First-principles data

| Formula | Symmetry | Method | Remark | net magnetization [μ_B/atom] | experiment |
|---|---|---|---|---|---|
| monoclinic N6 Sc2 Zr3 | C2/m, No. 12 | DFT (r2SCAN) | - | 0.00 | - |
| monoclinic Mg2 O6 Sr1 Te1 | C2/m, No. 12 | DFT (r2SCAN) | - | 0.00 | - |
| ErPt<sub>2</sub> Laves phase | - | DFT (r2SCAN) | 4f moments left out | 0.00 | saturation moment per atom = 2.49 μB |
| Sb4Te5 | P-3m1 | vdW-DF-cx | - | 0.00 | - |
| monoclinic O8 Pd3 Sn1 | P2<sub>1</sub>/c, No. 14 | r²SCANh | - | 0.00 | - |
| tetragonal Al1 Ga1 N4 Si1 Zn1 | I-4, No. 82 | hybrid DFT (HSE06) | - | 0.00 | - |
| trigonal O6 Si1 Sr1 Te1 | P312, No. 149 | DFT (r2SCAN) | - | 0.00 | - |
| cubic Li2 Ni1 Si1 | F-43m, No. 216 | DFT (r2SCAN) | - | 0.00 | - |
| cubic ordered NiGa<sub>0.5</sub>Al<sub>0.5</sub> | Fm-3m, No. 225 | DFT (r2SCAN) | - | 0.00 | - |
| hexagonal Al3 Hf2 Ti2 | P6/mmm, No. 191 | DFT (r2SCAN) | - | 0.00 | - |
| cubic Mg3 S4 V1 | Pm-3m, No. 221 | DFT (r2SCAN) | - | 0.00 | - |
| monoclinic Ag1 Cu1 Hg1 I6 Zn1 | C2, No. 5 | r²SCAN+rVV10 | - | 0.00 | - |
| cubic ordered Mg<sub>0.25</sub>Zn<sub>0.75</sub> | Pm-3m, No. 221 | DFT (r2SCAN) | - | 0.00 | - |
| hexagonal As1 Li1 O4 Sr1 | P6<sub>3</sub>, No. 173 | DFT (r2SCAN) | - | 0.00 | - |
| α-neodymium metaborate | - | DFT-PBEsol | 4f moments left out | 0.00 | - |
| rhombohedral Bi2 Cd5 | R-3m, No. 166 | r²SCAN+D4 | - | 0.00 | - |
| orthorhombic ordered Ge<sub>0.75</sub>Si<sub>0.25</sub>O<sub>2</sub> | Pmmm, No. 47 | DFT (r2SCAN) | - | 0.00 | - |
| tetragonal Ru2 Si1 V1 | P4/mmm, No. 123 | DFT (r2SCAN) | - | 0.00 | - |
| rhombohedral Gd3 Ge4 Nd1 O14 | R-3m, No. 166 | DFT (r2SCAN) | 4f moments left out; the magnetic order is undecided | 0.32 | - |
| tetragonal Al4 Sb2 Se1 Sn1 | I-42m, No. 121 | DFT (r2SCAN) | - | 0.00 | - |
| BaSrC4 | Cmmm | DFT (r2SCAN) | - | 0.00 | - |
| rhombohedral As1 H1 Si1 | R3m, No. 160 | HSE06+D3 | - | 0.00 | - |
| monoclinic H1 O1 Tm1 | P2<sub>1</sub>/c, No. 14 | DFT (r2SCAN) | 4f moments left out | 0.00 | - |
| tetragonal TeO<sub>2</sub> (tellurium dioxide) | P-42<sub>1</sub>m, No. 113 | HSE06+D3 | - | 0.00 | - |